Relaxed structures from a DFT study of Ni on Zr's site in ZrO2 (P21/c)

They can include metastable forms, forms that only their symmetry keeps from distorting, and reference structures, such as a clean host or a free molecule. Many lattices were held, and may come from another functional. Learned potentials proposed many of the starting structures, and made any amorphous part.

A supercell with the defect (1 Ni, 96 O and 47 Zr atoms, net moment 2 μB), relaxed in HSE06:
144
Lattice="-4.2917 -10.4497 -5.2508 4.2917 -10.4497 5.2508 -11.1685 5.2249 5.2802" pbc="T T T"
Zr -3.403 -10.281 -3.78
O -4.944 -9.122 -2.785
O -4.485 -6.57 -2.495
O -4.523 -11.796 -2.425
O -2.618 -9.553 -1.851
O -2.582 -4.24 -1.855
O -2.602 -14.773 -1.832
O -7.765 -9.55 -1.846
Zr -6.063 -10.667 -1.506
Zr -6.069 -5.478 -1.52
Zr -3.805 -13.294 -1.071
Zr -8.969 -8.067 -1.085
Zr -3.8 -8.075 -1.115
O -2.099 -17.393 -0.79
O -7.257 -12.152 -0.778
O -2.1 -12.163 -0.772
O -12.423 -6.92 -0.752
O -7.262 -6.946 -0.77
O -2.115 -6.911 -0.781
O -0.217 -19.783 -0.245
O -5.37 -14.417 -0.106
O -0.207 -14.413 -0.118
O -10.523 -9.177 -0.106
O -5.369 -9.181 -0.13
O -0.235 -9.168 -0.131
O -10.533 -3.958 -0.106
O -5.388 -3.962 -0.13
O -0.251 -3.968 -0.117
O -10.077 -6.501 0.144
O -4.931 -6.494 0.141
O -4.933 -11.724 0.166
O -3.035 -3.509 0.744
O -3.033 -13.973 0.806
O -8.186 -8.753 0.796
O -3.039 -8.741 0.787
O -13.383 -3.529 0.798
O -8.196 -3.517 0.802
Zr -1.334 -18.096 1.084
Zr -6.495 -12.843 1.124
Zr -1.334 -12.834 1.105
Zr -11.645 -7.622 1.126
Zr -6.489 -7.613 1.122
Zr -1.337 -7.61 1.103
Zr -11.673 -2.392 1.11
Zr -6.502 -2.385 1.121
Zr -1.281 -2.409 1.172
Zr -4.241 -15.466 1.539
Zr 0.91 -15.452 1.517
Zr -4.246 -10.225 1.538
Zr 0.895 -10.202 1.515
Zr -9.404 -5.005 1.544
Zr -4.227 -4.991 1.527
Zr 0.929 -5.01 1.525
Zr -4.245 0.216 1.529
Zr -9.396 -10.229 1.55
O -2.53 -16.606 1.844
O -2.534 -11.348 1.846
O -2.534 -6.127 1.849
O -7.696 -0.894 1.846
O -2.529 -0.911 1.8
O -7.693 -11.358 1.867
O -12.825 -6.13 1.875
O -7.696 -6.137 1.864
O -5.801 -14.335 2.515
O -0.659 -14.345 2.51
O -10.956 -9.103 2.531
O -5.803 -9.105 2.516
O -0.636 -9.113 2.508
O -10.965 -3.875 2.519
O -5.796 -3.878 2.497
O -0.636 -3.892 2.526
O -5.808 1.345 2.512
O -5.359 -17.017 2.763
O -10.506 -11.771 2.773
O -5.36 -11.793 2.782
O -0.209 -11.805 2.755
O -10.5 -6.562 2.783
O -5.36 -6.561 2.783
O -0.205 -6.577 2.758
O -10.528 -1.323 2.777
O -5.364 -1.335 2.754
O -8.604 -14.751 3.407
O -3.475 -14.786 3.425
O -8.617 -9.528 3.438
O -3.47 -9.541 3.422
O 1.716 -9.547 3.383
O -8.624 -4.311 3.418
O -3.453 -4.303 3.4
O -8.637 0.924 3.43
Zr -6.925 -15.902 3.744
Zr -1.773 -10.672 3.737
Zr -1.764 -5.459 3.741
Zr -12.083 -5.442 3.746
Zr -6.925 -5.442 3.747
Zr -6.942 -0.198 3.738
Zr -12.061 -10.676 3.755
Zr -6.932 -10.685 3.763
Zr -12.072 -0.216 3.764
Zr 0.407 -13.317 4.142
Zr -9.869 -13.338 4.153
Zr -4.678 -13.289 4.168
Zr -4.683 -8.063 4.173
Zr 0.505 -8.073 4.156
Zr -9.817 -8.048 4.182
Zr -9.831 -2.829 4.163
Zr -4.673 -2.83 4.152
Zr -9.874 2.456 4.214
O 2.237 -12.047 4.438
O -8.14 -12.16 4.494
O -2.96 -12.166 4.475
O -8.132 -6.898 4.532
O -2.976 -6.926 4.483
O -8.13 -1.698 4.466
O -1.082 -9.194 5.132
O -6.23 -3.956 5.112
O -6.247 -9.176 5.161
O -10.947 -11.748 5.404
O -5.798 -11.724 5.405
O -0.614 -11.736 5.374
O -10.937 -6.486 5.415
O -5.789 -6.506 5.437
O -0.629 -6.509 5.384
O -10.941 -1.271 5.405
O -5.788 -1.263 5.386
O -10.824 3.751 5.614
O -3.9 -8.748 6.044
O 1.242 -8.742 6.035
O -9.061 -3.514 6.037
O -3.901 -3.522 6.033
O -9.059 -8.713 6.081
O -9.023 1.66 6.051
Zr -7.348 -7.593 6.418
Zr -2.203 -7.616 6.366
Zr -7.35 -2.371 6.354
Zr -5.111 -10.212 6.81
Zr -5.115 -4.99 6.802
O -8.564 -11.341 7.124
O -3.419 -6.151 7.122
O -8.556 -0.915 7.126
O -8.538 -6.07 7.158
O -6.65 -3.818 7.702
O -6.663 -9.055 7.793
O -6.321 -6.447 8.119
Ni -7.831 -5.252 8.673

A supercell with the defect (1 Ni, 96 O and 47 Zr atoms), relaxed in HSE06:
144
Lattice="-4.2917 -10.4497 -5.2508 4.2917 -10.4497 5.2508 -11.1685 5.2249 5.2802" pbc="T T T"
Zr -3.393 -10.285 -3.748
O -4.942 -9.1 -2.763
O -4.485 -6.554 -2.486
O -4.515 -11.765 -2.435
O -2.589 -4.297 -1.855
O -2.606 -14.783 -1.829
O -2.615 -9.559 -1.832
O -7.764 -9.532 -1.832
Zr -6.071 -10.668 -1.498
Zr -6.038 -5.429 -1.504
Zr -3.815 -13.288 -1.093
Zr -8.957 -8.053 -1.083
Zr -3.802 -8.07 -1.108
O -2.103 -17.403 -0.786
O -2.098 -12.174 -0.785
O -7.277 -12.148 -0.753
O -12.408 -6.934 -0.758
O -7.253 -6.917 -0.762
O -2.106 -6.927 -0.788
O -0.238 -19.828 -0.206
O -5.377 -14.412 -0.114
O -0.207 -14.429 -0.127
O -10.509 -9.178 -0.11
O -5.369 -9.172 -0.117
O -0.247 -9.175 -0.131
O -10.538 -3.961 -0.11
O -0.22 -3.983 -0.126
O -5.332 -3.919 -0.136
O -10.074 -6.496 0.142
O -4.923 -6.47 0.147
O -4.938 -11.724 0.162
O -2.994 -3.446 0.72
O -3.041 -13.969 0.797
O -8.184 -8.749 0.805
O -3.044 -8.73 0.799
O -13.392 -3.528 0.812
O -8.185 -3.53 0.792
Zr -1.35 -18.089 1.11
Zr -6.5 -12.848 1.126
Zr -1.341 -12.842 1.106
Zr -11.636 -7.631 1.123
Zr -6.48 -7.604 1.123
Zr -1.342 -7.598 1.101
Zr -11.673 -2.395 1.107
Zr -6.479 -2.389 1.104
Zr -1.277 -2.32 1.086
Zr -4.237 -15.46 1.537
Zr 0.903 -15.462 1.525
Zr -9.39 -10.236 1.539
Zr -4.249 -10.224 1.54
Zr 0.862 -10.204 1.507
Zr -9.399 -5.005 1.543
Zr 0.91 -4.996 1.522
Zr -4.216 -4.948 1.503
Zr -4.241 0.218 1.535
O -2.532 -11.347 1.845
O -2.527 -6.09 1.824
O -2.523 -16.587 1.851
O -7.696 -11.363 1.871
O -12.803 -6.125 1.873
O -7.7 -6.143 1.879
O -7.69 -0.908 1.852
O -2.533 -0.89 1.854
O -5.807 -14.341 2.514
O -0.631 -14.311 2.503
O -10.953 -9.138 2.524
O -5.805 -9.104 2.522
O -0.623 -9.096 2.512
O -10.962 -3.884 2.518
O -5.801 -3.878 2.504
O -0.632 -3.852 2.5
O -5.806 1.347 2.51
O -0.199 -11.768 2.744
O -5.37 -17.011 2.759
O -10.526 -11.868 2.764
O -5.364 -11.797 2.779
O -10.492 -6.585 2.784
O -5.357 -6.553 2.784
O -0.213 -6.564 2.759
O -10.521 -1.334 2.771
O -5.357 -1.338 2.759
O -8.651 -14.766 3.406
O -3.464 -14.769 3.417
O 1.716 -9.584 3.389
O -8.628 -9.548 3.446
O -3.468 -9.538 3.42
O -8.624 -4.313 3.423
O -3.455 -4.282 3.387
O -8.626 0.913 3.426
Zr -6.932 -15.906 3.744
Zr -12.069 -10.693 3.746
Zr -1.773 -10.672 3.743
Zr -12.08 -5.453 3.746
Zr -1.767 -5.438 3.727
Zr -6.934 -0.206 3.741
Zr -6.94 -10.7 3.766
Zr -6.928 -5.449 3.751
Zr -12.069 -0.222 3.758
Zr 0.568 -13.212 4.118
Zr -9.903 -13.37 4.192
Zr -4.677 -13.291 4.167
Zr -9.823 -8.063 4.181
Zr -4.68 -8.062 4.168
Zr 0.5 -8.064 4.163
Zr -9.841 -2.832 4.16
Zr -4.681 -2.83 4.168
Zr -9.867 2.434 4.219
O 2.345 -11.998 4.359
O -8.15 -12.183 4.489
O -2.971 -12.153 4.477
O -8.137 -6.903 4.545
O -2.974 -6.914 4.474
O -8.134 -1.706 4.484
O -1.089 -9.176 5.128
O -6.252 -9.179 5.162
O -6.244 -3.964 5.152
O -10.957 -11.769 5.409
O -5.801 -11.729 5.401
O -0.621 -11.709 5.373
O -10.938 -6.494 5.413
O -5.792 -6.519 5.448
O -0.623 -6.506 5.381
O -10.942 -1.28 5.405
O -5.803 -1.271 5.394
O -10.746 3.755 5.62
O -3.896 -8.75 6.037
O 1.231 -8.729 6.042
O -9.085 -3.518 6.038
O -9.067 -8.711 6.092
O -3.919 -3.535 6.052
O -9.004 1.647 6.051
Zr -7.348 -7.631 6.416
Zr -2.199 -7.618 6.36
Zr -7.388 -2.395 6.36
Zr -5.097 -10.224 6.808
Zr -5.134 -5.015 6.815
O -8.555 -11.344 7.109
O -3.442 -6.159 7.123
O -8.567 -0.925 7.127
O -8.54 -6.063 7.155
O -6.649 -9.073 7.785
O -6.829 -3.968 7.784
O -6.365 -6.469 8.137
Ni -7.887 -5.345 8.695
